SrY5P2S4 (space group P-3m1), wavelength: 633, thickness: 10 by PBEsol → contrast of the reflectance between polarisations at 633 nm 4 points, mean absorption of a small sphere in water from 400 to 700 nm 10.6 μm² per μm³, mean absorption of a small sphere in water from 700 to 1350 nm 29.3 μm² per μm³, mean ε2 of the transitions between bands from 800 to 2500 nm 13.3
TiNb3O8 (space group P-4m2) by r2SCAN → contrast of the reflectance between polarisations at 633 nm 49 points, mean ε2 of the transitions between bands from 800 to 2500 nm 10.8, mean absorption of a small sphere in water from 700 to 1350 nm 19.9 μm² per μm³, mean absorption of a small sphere in water from 400 to 700 nm 12.5 μm² per μm³
MgPdSn (space group F-43m), wavelength: 633, thickness: 10 by PBEsol → contrast of the reflectance between polarisations at 633 nm 0 points
CaNd3Te4 (space group Pm-3m) by r2SCAN → contrast of the reflectance between polarisations at 633 nm 0 points, mean ε2 of the transitions between bands from 800 to 2500 nm 2.9, mean absorption of a small sphere in water from 700 to 1350 nm 30.4 μm² per μm³, mean absorption of a small sphere in water from 400 to 700 nm 11.4 μm² per μm³